formula; space group; system; functional; remark; result
Ru interstitial in amorphous SiOCN with an H content of 11%; -; in the +1 charge state, mean over the most stable site of each cell; r²SCAN; "this method missed its lab check; the glass is a bond-switching model"; separation of the ruthenium atom from its closest neighbor 2.07 Å
Ru_i in amorphous Ga2O3; -; in the +3 charge state, mean over the most stable site of each cell; r²SCAN; "this method missed its lab check; a learned potential made the glass"; separation of the ruthenium atom from its closest neighbor 1.96 Å
an extra Ru atom in amorphous Hf2Si2O5N2; -; charge +2, mean over cells' lowest sites; r²SCAN; "this method missed its lab check; a learned potential made the glass"; separation of the ruthenium atom from its closest neighbor 2.08 Å
cubic Rh (rhodium); Fm-3m; Rh-site Ru impurity at the 60° dislocation (b = 1/2⟨110⟩), b = 1/2⟨110⟩, line direction ⟨110⟩, slip plane (111), defect spacing of 8.0 Å along the line; PBEsol; -; "dNN(Ru) in the bulk 2.65 Å; q_Löwdin(Ru), bulk 0.19 e"
an extra Ru atom in amorphous LaAlO3; -; charge -1, mean over cells' lowest sites; r²SCAN; "this method missed its lab check; a learned potential made the glass"; separation of the ruthenium atom from its closest neighbor 2.04 Å
an extra Ru atom in amorphous MgSiO3; -; charge +3, mean over cells' lowest sites; r²SCAN; "this method missed its lab check; a learned potential made the glass"; separation of the ruthenium atom from its closest neighbor 1.99 Å
single Ru impurity atom in fluorosilicate glass (FSG) (SiOF) with 7% F; -; in the +3 charge state, mean over the most stable site of each cell; r²SCAN; "this method missed its lab check; the glass is a bond-switching model"; separation of the ruthenium atom from its closest neighbor 2.03 Å
interstitial Ru in a-Si:H with 10 at.% H; -; in the -1 charge state, mean over the most stable site of each cell; r²SCAN; "this method missed its lab check; a learned potential made the glass; an electronic state is unsure"; separation of the ruthenium atom from its closest neighbor 2.04 Å
extra Ru atom in OSG (SiCOH) with a CH3:Si ratio of 1:3; -; in the +2 charge state, mean over the most stable site of each cell; r²SCAN; "this method missed its lab check; the glass is a bond-switching model"; separation of the ruthenium atom from its closest neighbor 2.07 Å
Ru_i in amorphous Nb2O5; -; in the 0 charge state, mean over the most stable site of each cell; r²SCAN; "this method missed its lab check; a learned potential made the glass"; separation of the ruthenium atom from its closest neighbor 2.02 Å
Ru_i in amorphous Ta3N5; -; in the 0 charge state, mean over the most stable site of each cell; r²SCAN; "this method missed its lab check; a learned potential made the glass; charge or spin leaves the guest in some cells"; separation of the ruthenium atom from its closest neighbor 2.04 Å
Ru_i in amorphous Al2SiO5; -; in the +3 charge state, mean over the most stable site of each cell; r²SCAN; "this method missed its lab check; a learned potential made the glass"; separation of the ruthenium atom from its closest neighbor 1.90 Å
an extra Ru atom in amorphous Zn2SiO4; -; charge +1, mean over cells' lowest sites; r²SCAN; "this method missed its lab check; a learned potential made the glass"; separation of the ruthenium atom from its closest neighbor 2.04 Å
interstitial Ru impurity in carbon-doped silicon oxide (SiCOH) with 2 CH3 per 3 Si; -; in the +1 charge state, mean over the most stable site of each cell; r²SCAN; "this method missed its lab check; the glass is a bond-switching model"; separation of the ruthenium atom from its closest neighbor 2.24 Å
Ru_i in amorphous Al3O3N; -; in the +4 charge state, mean over the most stable site of each cell; r²SCAN; "this method missed its lab check; a learned potential made the glass"; separation of the ruthenium atom from its closest neighbor 1.80 Å
Ru_i in amorphous HfO2; -; in the +1 charge state, mean over the most stable site of each cell; r²SCAN; "this method missed its lab check; a learned potential made the glass"; separation of the ruthenium atom from its closest neighbor 2.05 Å
cubic Al (aluminum); Fm-3m; Al-site Ru impurity at the 60° dislocation (b = 1/2⟨110⟩), b = 1/2⟨110⟩, line direction ⟨110⟩, slip plane (111), defect spacing of 8.5 Å along the line; PBEsol; -; "dNN(Ru) in the bulk 2.75 Å; q_Löwdin(Ru), bulk 0.21 e"
Al3Sc; Pm-3m; Ru on Al's site at the superlattice intrinsic stacking fault on (111), with a shift of 1/3[-1-12]; r²SCAN; -; "distance between ruthenium and its closest atom, for Ru on the site nearest the fault plane 2.699 Å; ruthenium Bader net charge away from the fault (bulk-like site) -2.50 e; nearest-neighbor distance of Ru far from the fault 2.755 Å; relaxation volume at a bulk-like site far from the fault plane -2.9 Å3"
Ru_i in amorphous AlN; -; in the +2 charge state, mean over the most stable site of each cell; r²SCAN; "this method missed its lab check; a learned potential made the glass"; separation of the ruthenium atom from its closest neighbor 1.96 Å
an extra Ru atom in amorphous Si4O5N2; -; charge +1, mean over cells' lowest sites; r²SCAN; "this method missed its lab check; a learned potential made the glass"; separation of the ruthenium atom from its closest neighbor 2.02 Å
cubic Ir (iridium); Fm-3m; Ir-site Ru impurity at the 60° dislocation (b = 1/2⟨110⟩), b = 1/2⟨110⟩, line direction ⟨110⟩, slip plane (111), defect spacing of 8.1 Å along the line; PBEsol; -; "dNN(Ru) in the bulk 2.69 Å; q_Löwdin(Ru), bulk 0.12 e"
additional ruthenium atom in an a-C:H matrix with 36 atomic percent hydrogen; -; in the +2 charge state, mean over the most stable site of each cell; r²SCAN; "this method missed its lab check; the glass is a bond-switching model"; separation of the ruthenium atom from its closest neighbor 2.02 Å
Ru_i in amorphous HfAl2O5; -; in the -1 charge state, mean over the most stable site of each cell; r²SCAN; "this method missed its lab check; a learned potential made the glass"; separation of the ruthenium atom from its closest neighbor 2.02 Å
an extra Ru atom in amorphous SiOₓ with x = 1.5; -; charge 0, mean over cells' lowest sites; r²SCAN; "this method missed its lab check; the glass is a bond-switching model"; separation of the ruthenium atom from its closest neighbor 2.13 Å